DFT results

[r²SCAN+rVV10] C₈H₇ClO₃ (space group P2₁, no. 4): m_e* along b = 11 m_e, electron m* at 3° relative to the a axis = 30 m_e
[r2SCAN] Sc₆WSb₂ (scandium tungsten antimonide) (space group P6̄2m, no. 189): width of the hyperbolic frequency range = 0.00 eV, interband ε_2 averaged over 800–2500 nm = 27
[r²SCAN+rVV10] Na2AgInBr6 (space group R3): energy offset between the first and second valence bands = 0.00 eV
[r2SCAN] Hf₅Nb intermetallic (space group P6̄2m, no. 189): Im ε_inter at ħω = 0.5 eV = 47, Im ε_inter at ħω = 0.75 eV = 33, Im ε_inter at ħω = 1 eV = 35, Im ε_inter at ħω = 1.25 eV = 32, Im ε_inter at ħω = 1.5 eV = 33, Im ε_inter at ħω = 2 eV = 30
[r2SCAN] CeRh6Ge4 (space group P-6m2): bulk modulus K = 189 GPa
[HSE06] Ba₂DyCu₃O₇ (barium dysprosium copper oxide) (space group Pmmm, no. 47) (remark: 4f levels left out): calculated band gap E_g = 0.00 eV
[r2SCAN] GdCrB₄ (gadolinium chromium boride) (space group Pbam, no. 55): magnitude of e²qQ/h at the Cr site = 9.06 MHz, highest-frequency Cr NQR line = 4.68 MHz
[r2SCAN] Au₇In₂Ge₂ (gold indium germanide) (space group C2/m, no. 12): width of the hyperbolic frequency range = 0.00 eV, interband ε_2 averaged over 800–2500 nm = 64
[r2SCAN] Ca3Ag2Ga9 (space group Immm): elastic constant C11 = 126 GPa, elastic constant C12 = 52.3 GPa, elastic constant C13 = 34.1 GPa, elastic constant C22 = 113 GPa, elastic constant C23 = 31.5 GPa, elastic constant C33 = 124 GPa
[r2SCAN] Ca4Pd3Au (space group P4/mmm): average net Bader charge per Ca atom = 1.35 e, average net Bader charge per Pd atom = -1.35 e, average net Bader charge per Au atom = -1.35 e
[r²SCAN+rVV10] Cs₂LiCmI₆ (space group Fm3̄m, no. 225): average net Bader charge per Cs atom = 0.86 e, average net Bader charge per Li atom = 0.91 e, Bader partial charge averaged over Cm sites = 1.78 e, average net Bader charge per I atom = -0.73 e
[r2SCAN] Ca₃AgGe₃ (calcium silver germanide) (space group Cmcm, no. 63): ρ × λ (worst axis) = 626 ×10⁻¹⁶ Ω m²